Simulation summary

PBEsol+D3 run on In4GaAs5 (100) surface (I-4, #82), 9.5-Å-thick slab finished: ionization energy = 4.6 eV
HISS run on RbGaPH (11-20) surface (P3m1, #156), 3.9-Å-thick slab finished: ionization energy = 4.0 eV
HSE06 run on Pb4AsI5 (010) surface (C2/m, #12), 8.9-Å-thick slab finished: ionization energy = 5.6 eV
r2SCAN run on Rb4GaI5 (100) surface (I4, #79), 5.6-Å-thick slab finished: ionization energy = 5.3 eV
LDA run on Bi2InS4I (C2/m), (010) surface, 3.9 Å film finished: ionization energy = 6.3 eV
HISS+SOC run on Mg2STe (11-20) surface (R3m, #160), 12.8-Å-thick slab finished: ionization energy = 6.2 eV
TPSS run on AlBNP (11-20) surface (P3m1, #156), 6.3-Å-thick slab finished: ionization energy = 5.3 eV
r²SCAN+rVV10 run on BiSF (P3m1, #156), sheet, 3 monolayers (remark: doubtful) finished: ionization energy = 7.3 eV
PBEsol run on KAsF6 (R-3m), (11-20) surface, 11.2 Å film finished: ionization energy = 9.5 eV
LDA run on Mg2GeSiO6 (010) surface (P21/c, #14), 10.1-Å-thick slab finished: ionization energy = 6.6 eV
HSE06+D3 run on HfW2O8 (P-3m1, #164), sheet, 2 monolayers finished: ionization energy = 10.2 eV
BLYP+D3(BJ) run on B5P2AsSb2 (11-20) surface (R3m, #160), 6.9-Å-thick slab finished: ionization energy = 4.8 eV
MS1 run on Mg2V2O7 (C2/m), (110) surface, 15.1 Å film finished: ionization energy = 7.6 eV
HISS run on AgPS (100) surface (Pnma, #62), 11.8-Å-thick slab finished: ionization energy = 5.3 eV
LDA run on Ba2SrS3 (Immm), (100) surface, 11.0 Å film finished: ionization energy = 4.0 eV
HSEsol run on Sc2S3 (100) surface (Fddd, #70), 3.7-Å-thick slab finished: ionization energy = 6.7 eV
MS2 run on MgCdZn3Te5 (100) surface (Imm2, #44), 8.8-Å-thick slab finished: ionization energy = 5.4 eV
mTASK run on imiterite Ag2HgS2 (010) surface, 11.8-Å-thick slab finished: ionization energy = 5.3 eV
r2SCAN run on NaHgPS4 (100) surface (I-4, #82), 12.7-Å-thick slab (remark: doubtful: the cells may differ in a second way, such as a distortion that only some of them made, so their differences needn't come from the stated change) finished: ionization energy = 5.9 eV
WC run on Al2SiS (I-42d), (110) surface, 7.8 Å film finished: ionization energy = 5.0 eV
LDA run on ScTeI (P3m1, #156), sheet, 1L nanosheet (remark: doubtful) finished: ionization energy = 5.4 eV
r2SCAN run on Ga3Al2As5 (100) surface (I-4m2, #119), 4.0-Å-thick slab finished: ionization energy = 5.7 eV
HSE06 run on Sr4Bi2O (I4mm), (100) surface, 9.9 Å film finished: ionization energy = 2.9 eV
HSE06+D3 run on PbZnSeTe (P3m1, #156), sheet, 1L nanosheet (remark: doubtful) finished: ionization energy = 6.2 eV
PBEsol run on Nowotny–Juza LiZnAs (110) surface, 16.6-Å-thick slab finished: ionization energy = 4.0 eV
PBEsol run on TiSn4S5Se5, sheet (remark: doubtful: it relaxed to a cell whose proportions differ from the given one's by over 8%) finished: ionization energy = 5.8 eV
r2SCAN run on CuCo2As2O8 (001) surface (P-1, #2), 6.2-Å-thick slab finished: ionization energy = 6.6 eV
HISS run on RbSnCl3 (Amm2), (010) surface, 19.0 Å film (remark: doubtful: the cells may differ in a second way, such as a distortion that only some of them made, so their differences needn't come from the stated change) finished: ionization energy = 5.6 eV
PBEsol run on KLi2Sb (010) surface (Pmmn, #59), 14.0-Å-thick slab finished: ionization energy = 3.0 eV
HISS+SOC run on AgCdAlTe3 (010) surface (Cm, #8), 8.9-Å-thick slab finished: ionization energy = 5.9 eV
r2SCAN run on Gd2SCl4 (001) surface (C2/c, #15), 6.8-Å-thick slab finished: ionization energy = 5.8 eV
r2SCAN run on Na2HfI6 (R-3), sheet, 3 layers finished: ionization energy = 6.8 eV